hexagonal O₃PdRa [P6₃mc], neutral palladium vacancy (V_{Pd}), supercell of 30 atoms
functional: HISS
computed energy separation between the highest filled and lowest empty states: 1.059 eV
net spin magnetization integrated over the cell: 4 Bohr magnetons
largest single-site spin moment (m_max): 0.817 Bohr magnetons

cubic Ca₃O₄Sr [Pm3̄m], substitutional lutetium on the strontium site (Lu_{Sr}), 1 out of 4
functional: DD-RSH-CAM
computed energy separation between the highest filled and lowest empty states: 0.000 eV

rhombohedral As₂Ga₃InP₂ [R3m], substitutional nitrogen on the phosphorus site (N_{P}) (next to 3 Ga and 1 In), 1 out of 8
functional: GAM
computed energy separation between the highest filled and lowest empty states: 0.000 eV

tetragonal GeSi₇ [P4̄m2], substitutional cobalt on the silicon site (Co_{Si}) (site 3 of 4), 1 out of 28
functional: PBEsol0
computed energy separation between the highest filled and lowest empty states: 0.000 eV
net spin magnetization integrated over the cell: 1 Bohr magnetons
largest single-site spin moment (m_max): 1.404 Bohr magnetons

In2Si2O7 [C2/m], Li substituting for Si, 1 in 6
functional: HISS
computed energy separation between the highest filled and lowest empty states: 1.209 eV
net spin magnetization integrated over the cell: 3 Bohr magnetons
largest single-site spin moment (m_max): 0.793 Bohr magnetons

triclinic BrPb₈S₉Se₂Sn₄ [P1], intermediate pair configuration
functional: r2SCAN+rVV10
computed energy separation between the highest filled and lowest empty states: 0.000 eV

orthorhombic As₃Ga₂In₃Sb₂ [F222], substitutional germanium on the gallium site (Ge_{Ga}), 1 out of 6
functional: r2SCAN+rVV10
computed energy separation between the highest filled and lowest empty states: 0.000 eV

monoclinic Ge₂SnTe₃ [Cm], neutral tellurium vacancy (V_{Te}) (site 4 of 6), supercell of 36 atoms
functional: PBEsol
computed energy separation between the highest filled and lowest empty states: 0.046 eV
computed widest band gap in the vicinity of the Fermi level: 0.320 eV

tetragonal palladium sulfide
functional: OFR2
computed energy separation between the highest filled and lowest empty states: 0.048 eV

triclinic S₅Ta₃ [P1], substitutional chlorine on the sulfur site (Cl_{S}) (site 10 of 10), 5% Cl substitution
functional: r2SCAN
computed energy separation between the highest filled and lowest empty states: 0.000 eV

wurtzite-stannite copper zinc germanium sulfide, substitutional chlorine on the sulfur site (Cl_{S}) (site 1 of 3), 1 out of 16
functional: CAM-B3LYP
computed energy separation between the highest filled and lowest empty states: 3.539 eV
net spin magnetization integrated over the cell: 1 Bohr magnetons
largest single-site spin moment (m_max): 0.230 Bohr magnetons

tetragonal As₇Ga₂In₅ [I4̄m2], neutral arsenic vacancy (V_{As}) (site 2 of 4), supercell of 28 atoms
functional: SOGGA
computed energy separation between the highest filled and lowest empty states: 0.000 eV

ZrGe4SiN8 [R3m], neutral N vacancy (next to 3 Ge and 1 Si), 28-atom cell
functional: HSE06
computed energy separation between the highest filled and lowest empty states: 0.000 eV
largest single-site spin moment (m_max): 0.135 Bohr magnetons

monoclinic F₄O₂OsRb₂ [C2/m]
functional: HSE06
computed energy separation between the highest filled and lowest empty states: 3.192 eV

tetragonal AlGaIn₂N₄ [P4̄2m], substitutional lead on the gallium site (Pb_{Ga}), 1 out of 4
functional: HSE06
computed energy separation between the highest filled and lowest empty states: 0.000 eV

orthorhombic Mg₃N₃W [Cmcm], substitutional oxygen on the nitrogen site (O_{N}) (site 1 of 2), 4.17% O substitution
functional: vdW-DF-C09
computed energy separation between the highest filled and lowest empty states: 0.000 eV

tetragonal Ba₂BiCuO₆ [I4/mmm], neutral bismuth vacancy (V_{Bi}), supercell of 40 atoms
functional: rMS-RPBEl
remark: doubtful: the moment doesn't fit the electron count, so bands are partly filled on this k-mesh
computed energy separation between the highest filled and lowest empty states: 0.000 eV

monoclinic CdC₄N₂H₄Cl₂ [C2/m], substitutional tellurium on the chlorine site (Te_{Cl}), 1 out of 4
functional: HLE17
computed energy separation between the highest filled and lowest empty states: 1.076 eV

TiSi2-type Al₂Ru, substitutional oxygen on the aluminum site (O_{Al}), 1 out of 16
functional: r2SCAN
computed energy separation between the highest filled and lowest empty states: 0.000 eV

orthorhombic CaN₄Sr₂W [Pmn2₁], neutral antisite calcium on the tungsten sublattice (Ca_{W}), supercell of 32 atoms
functional: PBEsol
computed energy separation between the highest filled and lowest empty states: 0.067 eV

trigonal As₅Ga₆In₂Sb₃ [P3m1]
functional: r2SCAN
computed energy separation between the highest filled and lowest empty states: 0.000 eV

antiperovskite Ca3SnO [Pm-3m], P substituting for Sn, 1 in 8
functional: N12
computed energy separation between the highest filled and lowest empty states: 0.000 eV

ZrPdSi [Pnma], Zn substituting for Pd, 1 in 8
functional: HSE06
computed energy separation between the highest filled and lowest empty states: 0.000 eV

delafossite CuGaO2 [R-3m], Rh substituting for Cu, 7.69% Rh
functional: HSE06
computed energy separation between the highest filled and lowest empty states: 1.365 eV